Calculated properties

| compound | theory | calculated band gap Eg of AlSb [eV] |
|---|---|---|
| InP1−xSbx (x = 0.3125)/AlSb heterostructure on GaSb(001) | HSE06 + SOC | 1.456 |